Calculated properties

Crystal	System	Method	Remark	Binding energy (positive if bound) relative to 2 separate atoms of interstitial H 4.6 Å into the amorphous ZrO2 (Fermi level at the VBM of amorphous ZrO2) [eV]	Binding energy (positive if bound) relative to 2 separate atoms of interstitial H 4.6 Å into the amorphous ZrO2 (Fermi level at mid-gap of amorphous ZrO2) [eV]
an O vacancy with added 2 H near the interface of amorphous ZrO2 on amorphous SiO2	1.2 Å into the amorphous ZrO2 from interface 1	HSE06	one site in one model; the defect moves or rebonds away from this site; a lower structure may be missing; the passivant doesn't stay bonded at the defect; a nearby site is lower; a lower state of another sort isn't counted; not checked against measurements	-1.85	-1.85